DFT results

Ti2GaTlS6 [Pmm2] was studied in DFT-PBEsol (remark: doubtful), where its b-axis lattice constant equals 9.428 Å, its cell length c equals 5.033 Å, its nearest-neighbor distance averaged over all atoms equals 2.330 Å, its d_min(Ti–first shell) equals 2.129 Å and its maximum first-shell bond length around titanium equals 2.577 Å.
Al7P6As [Cm] was studied in PET-MAD-S 1.6 (machine-learned potential), where its bulk modulus B equals 78 GPa.
Mn8Zr3Si [P3m1] (without spin polarization) was studied in revPBE, where its DOS near E_F (about ±0.4 eV) equals 1.209 states/eV per atom.
Within DFT-PBE, Ta10Ge3Si3 [Fmm2] (+0.8% [100] uniaxial strain) is found to have a DOS near E_F (about ±0.4 eV) of 0.376 states/eV per atom, a strain energy per atom of 0.771 meV/atom and a σ (uniaxial, tension positive) of 2.172 GPa.